Task: estimate the HSEsol result for ilmenite-type cadmium metastannate.
Answer: theoretical band gap 2.6 eV
Experiment gives it a band gap of 3.07 eV (ilmenite).

Q: What does DD-RSH-CAM give for ScCu2YO4 (P-3m1) (on the lattice of ScCu2InO4)?
A: The theoretical band gap is 4.8 eV.

Q: What does B3PW91 give for Al2B4N5P (R3)?
A: The theoretical band gap is 5.0 eV.

Q: What does GW (G0W0 from PBE) give for BeH2 (I-42d)?
A: The theoretical band gap is 7.1 eV.

Task: estimate the DSH result for TiGeSi2O8 (Immm) (+0.8% biaxial strain in the (001) plane).
Answer: theoretical band gap 5.0 eV

Task: estimate the HSE06 result for MgAgBr3 (R-3) (on the lattice of MgAgCl3).
Answer: theoretical band gap 4.0 eV

Q: What does HSE06 give for BaY2O4 (Cmcm) (on the lattice of BaLa2O4)?
A: The theoretical band gap is 4.5 eV.

Q: What does r²SCAN+D3(BJ) give for Tl2Ga2Se3Te (R3m)?
A: The theoretical band gap is 0.3 eV.

Q: What does CAM-B3LYP give for Rb2InBiBr4Cl2 (P1)?
A: The theoretical band gap is 5.2 eV.

Q: What does HSE06 give for BaMgAu2V2O8 (P-3) (on the lattice of BaMgAg2V2O8)?
A: The theoretical band gap is 2.9 eV.

Task: estimate the HSE06 result for magnesium gallate (Cmcm).
Answer: theoretical band gap 4.7 eV

Task: estimate the r²SCAN+SOC result for Ta2WN3 (P-62c).
Answer: theoretical band gap 0.0 eV